First-principles data

GGA-PBEsol predicts that monoclinic TiWAlSn$_3$ (space group Cc, #9) has a theoretical band-gap energy of 0.00 eV.

DFT-LDA gives orthorhombic LaCo$_3$Ni$_2$ (space group Cmmm, #65) (remark: doubtful: it includes the strain energy of another functional's geometry) a heat of formation of -0.06 eV per atom.

DFT-LDA gives the (100) face of tetragonal Ga$_3$SbS$_4$ (space group I4/mmm, #139) (8.2 Å thick film) (remark: doubtful: it includes the strain energy of another functional's geometry) a surface energy σ of 0.31 J/m2.

SevenNet-l3i5 (machine-learned potential) predicts that Ge substituting for As (Ge$_\text{As}$) (site 2 of 3) in tetragonal In$_3$Ga$_2$AlAs$_6$ (space group P-4m2, #115) (1-in-12 replacement) has a substitution energy E$_{sub}$ of 0.73 eV.

GGA-PBE gives a two-dimensional (2D) nanosheet of SnSe$_2$ an ionization potential of 5.91 eV.

DFT-LDA predicts that orthorhombic Ti$_4$Ta$_2$MoWSi$_8$ (space group Amm2, #38) has a density of states within about 0.4 eV of the Fermi energy of 0.505 states/eV per atom.

DFT-LDA gives a two-dimensional (2D) nanosheet of trigonal InGaSeTe (space group P3m1, #156) (1-layer) a cleavage energy of 0.17 J/m2.

GGA-PBEsol predicts that a neutral Ga vacancy (V$_\text{Ga}$) in cubic CuGaAl (space group F-43m, #216) (24-atom supercell, elemental reference states) has a defect formation energy of 1.88 eV.

GGA-PBEsol gives monoclinic NbV$_3$Se$_8$ (space group C2/m, #12) a heat of formation of -0.65 eV per atom.

HSE gives the (100) face of tetragonal AgCu$_2$Cl$_3$ (space group I-4m2, #119) (5.7 Å thick film) a theoretical band-gap energy of 2.71 eV.

GGA-PBEsol predicts that monoclinic Sn$_2$Pb$_6$Se$_5$TeS$_2$ (space group Pm, #6) has a mean separation ⟨d⟩ between tellurium and its 6 closest neighbors of 3.114 Å and a mean separation ⟨d⟩ between sulfur and its 6 closest neighbors of 2.996 Å.

DFT-LDA gives Ti3Cr3S (space group Cm) a density of states within about 0.2 eV of the Fermi energy of 0.781 states/eV per atom.

PBE+D3(BJ) gives NbWS4 (space group Pmma) a volume of 18.0 Å³ per atom.

DFT-LDA predicts that the (100) surface of HfSi4C5 (space group I-4) (10.6 Å film) (remark: doubtful: it includes the strain energy of another functional's geometry) has a surface energy σ of 3.83 J/m2.

HSE gives spinel ZnCr$_2$S$_4$ (space group Fd-3m, #227) a theoretical band-gap energy of 1.69 eV.

As measured, undoped GaP0.2As0.8 (alloy, F-43m) has a band gap of 1.65 eV (300 K, direct, electroreflectance). GGA-PBEsol predicts that Ge substituting for As (Ge$_\text{As}$) (site 1 of 4) in monoclinic ordered GaP$_{0.2}$As$_{0.8}$ (space group Cm, #8) (1-in-20 replacement) has a theoretical maximum bandgap in the neighbourhood of the Fermi energy of 0.636 eV and a theoretical highest occupied to lowest unoccupied eigenvalue gap of 0.000 eV.

HSE gives a two-dimensional (2D) nanosheet of SrCdBr$_4$ an E$_{vac}$ − E$_{CBM}$ of 3.80 eV.

GGA-PBE predicts that monoclinic Ru$_2$Sb$_2$TeS (space group P2$_1$, #4) has a heat of formation of -0.32 eV per atom.

PET-OMat-S (machine-learned potential) gives the (010) face of orthorhombic ordered NiGe$_{0.5}$Si$_{0.5}$ (space group Pmn2$_1$, #31) (15.8 Å thick film) a surface energy σ of 1.54 J/m2.

GGA-PBE predicts that monoclinic SrHfZn$_4$Sb$_4$ (space group P2/m, #10) has a density of states within about 0.4 eV of the Fermi energy of 0.370 states/eV per atom.

PET-OMAD-S (machine-learned potential) predicts that the (010) face of monoclinic Zr$_3$Ti$_2$VC$_6$ (space group C2/m, #12) (9.6 Å thick film) has a surface energy σ of 3.34 J/m2.

GGA-PBE gives the (111) face of L12 FeNi$_3$ (8.1 Å thick film) a work function of 4.75 eV.

DFT-LDA predicts that a neutral S vacancy (V$_\text{S}$) (6-fold site) in rhombohedral BiScSTe$_2$ (space group R3m, #160) (30 atoms per supercell) has a density of states within about 0.4 eV of the Fermi energy of 0.325 states/eV per atom.

PET-OMat-S (machine-learned potential) gives the (010) face of monoclinic In$_3$Al$_2$P$_3$As$_2$ (space group Cm, #8) (8.2 Å thick film) a surface energy σ of 0.59 J/m2.

rev-vdW-DF2 predicts that Fe substituting for V in HfVS4 (space group P-3m1) (1 in 4) has a unit cell dimension a of 3.455 Å, a lattice constant c of 11.28 Å, a mean dopant–neighbour distance over the 6 closest atoms of 2.353 Å and a relative change in volume per atom of -0.640 %.

MACE-MPA-0 (machine-learned potential) predicts that LaRhSb (space group P-62m) has a volume of 23.3 Å³ per atom.

Experiment gives Ba0.5Sr0.5TiO3 (alloy, Pm-3m) an optical gap of 3.2 eV (film, spin-coated at 8000 rpm on Si, annealed at 850 C, Tauc plot from reflectance). GGA-PBE predicts that a neutral Sr vacancy (V$_\text{Sr}$) in rhombohedral BaSrTi$_2$O$_6$ (space group R3m, #160) (40 atoms per supercell) has a theoretical maximum bandgap in the neighbourhood of the Fermi energy of 2.153 eV and a theoretical highest occupied to lowest unoccupied eigenvalue gap of 0.000 eV.

GGA-PBEsol predicts that neutral antisite Al on the Sb sublattice (Al$_\text{Sb}$) in rhombohedral ordered AlAs$_{0.5}$Sb$_{0.5}$ (space group R3m, #160) (28 atoms per supercell) (remark: doubtful) has a net spin magnetization integrated over the cell of 0.188 μ_B and a maximum local spin moment of 0.013 μ_B.

DFT-LDA gives B substituting for C (B$_\text{C}$) in calcite-type CdCO$_3$ (12.5% B doping) a maximum local spin moment of 0.160 μ_B.

PBE0@PBE gives tetragonal Sr$_2$AlNbO$_6$ (space group P4/mmm, #123) a theoretical band-gap energy of 3.19 eV.

CHGNet 0.3.0 (machine-learned potential) gives the (100) face of tetragonal Zr$_2$N (space group P4$_2$/mnm, #136) (13.4 Å thick film) a surface energy σ of 1.23 J/m2.

r²SCAN predicts that Si substituting for In (site 3 of 3) in In5P3Bi2 (space group I-4m2) (20% Si) has a density of states within about 0.4 eV of the Fermi energy of 0.106 states/eV per atom.